Calculated properties

Task: estimate the r²SCAN+rVV10 result for a surface Ru atom (bonded to 9 Ru, and to S of the adsorbate; 1.2 Å below the adsorbate-free surface's top heavy atom) beside intact adsorbed thiophene on Ru(0001), with a quarter layer of O in hcp hollows (2×2) (coverage 0.99 per nm²) (remark: partly dissociated, with a bond stretched by over 18%; a bond of the surface opens).
Answer: shortest bond length Ru-Ru 2.56 Å, longest bond length Ru-Ru 2.82 Å and bond length Ru-S (to the adsorbate) 2.34 Å